Within vdW-DF2, TaWMo2S8 (space group P3m1) (remark: doubtful) is found to have a DOS within ~0.4 eV of EF of 0.176 states/eV per atom.